Computed values

compound; case; functional; remark; energy change on moving the solute from a substitutional site in bulk Mo to the segregation site [eV]
Cl impurity at the bcc Mo Σ7 (321)[-111] symmetric tilt GB; most stable interstitial site, solute coverage of 1 atom per 0.93 nm²; DFT-r2SCAN; this method missed its lab check; -2.21